Simulation summary

GFN1-xTB (tight binding) predicts that tin replacing germanium (site 5 of 6) in Ge6SiC in No. 156 (site fraction 1/24) has a density of states within about 0.4 eV of the Fermi level of 0.203 states/eV per atom.
LDA (VWN) gives Ca6N2BiSb in Fm-3m (remark: doubtful: it includes the strain energy of another functional's geometry) an energy of mixing from Ca3NBi and Ca3NSb in the Pm-3m structure of 0.715 meV/atom.
PBEsol gives a (11-20)-cut slab of TiCu (thickness of about 8 Å, with substitution of the outermost Ti by Nb) a density of states within about 0.2 eV of the Fermi level of 1.074 states/eV per atom.
revPBE predicts that a (11-20)-oriented surface of silver indium telluride (AgInTe2) in No. 160 (film 4.4 angstroms in thickness) has an ionization potential of 4.44 eV.
LDA predicts that the (110) surface of HfZrN2 in P4/mmm (6.8 Å film) has a density of states within about 0.2 eV of the Fermi level of 0.327 states/eV per atom.
PBE predicts that the (110) surface of NiS in Fm-3m (13.2 Å film) has a density of states within about 0.2 eV of the Fermi level of 0.797 states/eV per atom.
PBEsol predicts that a (010)-oriented surface of tantala (Ta2O5) in No. 59 (film 13.0 angstroms in thickness) has an electron affinity of 4.73 eV. Experiment gives Ta2O5 (phase not stated) an electron affinity of 3.3 eV.
PBE gives an atomically thin sheet of 1T-platinum(IV) sulfide (N = 3 layers) an ionization potential of 5.49 eV.
PBE predicts that the (010) surface of GaAlN2 in Pmc21 (16.5 Å film) has an ionization potential of 5.76 eV.
HSE06@PBE predicts that a (110)-oriented surface of PbGeSSe in No. 31 (film 7.6 angstroms in thickness) has a calculated smallest direct gap of 1.367 eV.
PBE+D3(BJ) gives selenium replacing iodine (site 1 of 2) in 4H-cadmium(II) iodide in No. 186 (site fraction 1/16) (remark: doubtful) a net spin moment of the cell of 1 μB.
r2SCAN predicts that boron replacing zinc in ScZnInO4 in No. 160 (site fraction 1/4) (remark: doubtful) has a net spin moment of the cell of 0.124 μB and a largest spin moment on one atom of 0.029 μB.
PBEsol gives a neutral carbon antisite on the silicon site (site 2 of 4) in ordered Sn0.2Si0.8C in No. 160 (30-atom supercell) a mean outward shift of the defect site's first shell of neighbours of -0.223 Å and a largest shift of a host atom of 0.232 Å.
PBE gives Si5P6O25 in No. 148 a lattice constant a of 7.981 Å and a lattice constant c of 24.38 Å.
PBEsol gives Hf2ZrCN in R3m a lowest optical phonon at the zone centre (negative if imaginary) of 66.27 cm⁻¹.
LDA gives ordered PdAs1.5P0.5 in No. 1 a transverse speed of sound in a polycrystal of 2.648 km/s and an elastic Debye temperature of 335.0 K.